monoclinic BaSr₆GdMg₈O₁₆ (Pm, No. 6); DFT (r2SCAN); theoretical density: 4.73 g/cm^3; decomposition energy (negative if stable): 165 meV/atom; cohesive energy E_c: 5.19 eV atom⁻¹
Mg2V4B9 (P-3m1); DFT (r2SCAN); theoretical density: 4.20 g/cm^3; decomposition energy (negative if stable): 25 meV/atom; cohesive energy E_c: 5.81 eV atom⁻¹; DOS at the Fermi level: 0.41 per eV per atom
trigonal Li₅Ag₁₅Po₃ (P-3, No. 147); DFT (r2SCAN); theoretical density: 7.79 g/cm^3; decomposition energy (negative if stable): 27 meV/atom; cohesive energy E_c: 2.80 eV atom⁻¹; DOS at the Fermi level: 0.17 per eV per atom
Ta2GeB2 (Pmmn); DFT (r2SCAN); theoretical density: 12.70 g/cm^3; decomposition energy (negative if stable): 144 meV/atom; cohesive energy E_c: 6.96 eV atom⁻¹; DOS at the Fermi level: 0.20 per eV per atom
Li5Zn2N3 (R3m); DFT (r2SCAN); theoretical density: 3.47 g/cm^3; decomposition energy (negative if stable): 18 meV/atom; cohesive energy E_c: 2.96 eV atom⁻¹
monoclinic Y₂Co₂BeSi (C2/m, No. 12); DFT (r2SCAN); theoretical density: 5.89 g/cm^3; decomposition energy (negative if stable): 177 meV/atom; cohesive energy E_c: 4.64 eV atom⁻¹; DOS at the Fermi level: 0.54 per eV per atom
rhombohedral PbSnTe₂ (R-3m, No. 166); r2SCAN+rVV10; theoretical density: 7.32 g/cm^3; decomposition energy (negative if stable): 5 meV/atom; cohesive energy E_c: 3.28 eV atom⁻¹
tetragonal Cd₄MnTeSe₄ (I-4, No. 82); r2SCAN+rVV10; theoretical density: 5.47 g/cm^3; decomposition energy (negative if stable): 16 meV/atom; cohesive energy E_c: 2.91 eV atom⁻¹